Computed values

Q: What does optB88-vdW//rev-vdW-DF2 give for the reaction Ir(MeCp)(chd)* → Ir(cyclo[C(CH2)CHCHCHCH])(chd)* + H* on Ir(211) (chd: 1,3-cyclohexadiene) (remark: the same calculation in rev-vdW-DF2 missed its lab check; an adsorbate's ring lies on the surface, and has nearly left its metal)?
A: The E_a from the adsorbed reactant is 1.57 eV.

Task: estimate the r²SCAN+rVV10 result for a free-standing (10-11) film of 6 cation layers cut from hexagonal (P-3m1) La2O3 (indexed on a 3.9 × 3.9 × 6.1 Å cell, 2×1 cell, with 3 H2O taken up on each face per 55 Å² cell) (remark: not checked against measurements).
Answer: layer-resolved ECoN averaged over both slab faces, cation layer 1 from the surface 5.9, layer-resolved ECoN averaged over both slab faces, cation layer 2 from the surface 6.2 and layer-resolved ECoN averaged over both slab faces, cation layer 3 from the surface 5.9

Task: estimate the RPBE on r²SCAN geometries result for the recoil ejection of HF from the surface of clean amorphous HfO2 after addition of HF at 10.0 nm⁻² (HF launched as a whole along the outward normal, its F having 1 bond to surface Hf and lying 1.84 Å below the outermost atom, 1.19 nm² surface cell, T = 0 K) (remark: not checked against measurements; a learned potential made the glass).
Answer: energy to remove a neutral HF fragment to infinity without any relaxation 1.01 eV

Q: What does ωB97M-V/SMD//B3LYP-D4 give for the aqueous Si-O bond cleavage by HF in the silylated oxide or low-k film cluster model Si(CH2Cl)(CH3)2-OSiH3 (3 additional explicit H₂O, etchant at 1 mol L⁻¹, associative reaction path) (remark: this method missed its lab check)?
A: The ΔG(separated reactants → reactant complex) at 25 °C is 31.3 kJ/mol, the ΔG of the adduct intermediate with respect to the separate reactants at 25 °C is 99.8 kJ/mol and the Gibbs energy ΔG of the post-reactive complex relative to the reactants at infinite separation (25 °C) is 21.3 kJ/mol.